[r²SCAN] ThSc₂ in Cmcm, #63 (remark: 49% if the elements aren't told apart): percentage of total facet area from the dominant form in the equilibrium morphology = 34 %
[r2SCAN+rVV10] MgHg2Te3 in Cc: percentage of total facet area from the dominant form in the equilibrium morphology = 33 %
[r²SCAN] Fe3Ni8 in C2/m (remark: 69% if the elements aren't told apart): percentage of total facet area from the dominant form in the equilibrium morphology = 35 %
[PBEsol] Ce3NpO8 in R-3m: percentage of total facet area from the dominant form in the equilibrium morphology = 75 %, flatness of the equilibrium crystal shape = 1, degree of sphericity of the equilibrium crystal habit = 0.86
[r²SCAN] ScTi₃N₄ in Cmmm, #65 (remark: 100% if the elements aren't told apart): percentage of total facet area from the dominant form in the equilibrium morphology = 67 %
[r²SCAN] Co₃Ir₂ in C2/m, #12 (remark: 63% if the elements aren't told apart): percentage of total facet area from the dominant form in the equilibrium morphology = 33 %
[r2SCAN+rVV10] Th5PSe4 in I4/mmm, face: (1 0 5) (remark: 100% if the elements aren't told apart): percentage of total facet area from the dominant form in the equilibrium morphology = 66 %
[r²SCAN] ordered Hf₀.₅Ti₀.₅Ru in P4/mmm, #123 (remark: 45% if the elements aren't told apart): percentage of total facet area from the dominant form in the equilibrium morphology = 29 %
[r²SCAN] V₅Mn₆Ga in Immm, #71 (remark: 58% if the elements aren't told apart): percentage of total facet area from the dominant form in the equilibrium morphology = 34 %
[r²SCAN] LiLa₂S₃ in C2/m, #12 (remark: 96% if the elements aren't told apart): percentage of total facet area from the dominant form in the equilibrium morphology = 64 %
[r2SCAN+rVV10] Y₂GaSi in P2₁/m, #11 (remark: 60% if the elements aren't told apart): percentage of total facet area from the dominant form in the equilibrium morphology = 31 %
[r²SCAN] ScZr5N6 in C2/m (remark: 100% if the elements aren't told apart): percentage of total facet area from the dominant form in the equilibrium morphology = 67 %
[r²SCAN] TiNi₃Al₂ in P3̄m1, #164 (remark: 95% if the elements aren't told apart): percentage of total facet area from the dominant form in the equilibrium morphology = 48.6 %
[r²SCAN] Zr₅MoN₆ in C2/m, #12 (remark: 93% if the elements aren't told apart): percentage of total facet area from the dominant form in the equilibrium morphology = 60.5 %
[r2SCAN+rVV10] Cu₈Si in Cmcm, #63 (remark: 39% if the elements aren't told apart): percentage of total facet area from the dominant form in the equilibrium morphology = 24 %
[r2SCAN+rVV10] ordered Hg₀.₅Zn₀.₅SnAs₂ in I4̄, #82 (remark: 39% if the elements aren't told apart): percentage of total facet area from the dominant form in the equilibrium morphology = 28 %
[r2SCAN+rVV10] Pt₄Cu₃ in R3, #146 (remark: 50% if the elements aren't told apart): percentage of total facet area from the dominant form in the equilibrium morphology = 36 %
[r2SCAN+rVV10] Er₄SiSe₃ in I4/mmm, #139 (remark: 88% if the elements aren't told apart): percentage of total facet area from the dominant form in the equilibrium morphology = 58 %
[r²SCAN] Zr₃TaSi₂ in Fmm2, #42 (remark: 59% if the elements aren't told apart): percentage of total facet area from the dominant form in the equilibrium morphology = 29.6 %
[r2SCAN+rVV10] Cu2AlSe3 in Cc (remark: 34% if the elements aren't told apart): percentage of total facet area from the dominant form in the equilibrium morphology = 20 %
[r²SCAN] Sc₆AsS₅ in C2/m, #12 (remark: 100% if the elements aren't told apart): percentage of total facet area from the dominant form in the equilibrium morphology = 67 %
[r²SCAN] Fe2Co3Si in P-3m1 (remark: 70% if the elements aren't told apart): percentage of total facet area from the dominant form in the equilibrium morphology = 40 %
[r²SCAN] FeCo4Al3 in P4/mmm (remark: 78% if the elements aren't told apart): percentage of total facet area from the dominant form in the equilibrium morphology = 46 %
[r²SCAN] Nb₇Re in I4/mmm, #139 (remark: 65% if the elements aren't told apart): percentage of total facet area from the dominant form in the equilibrium morphology = 42 %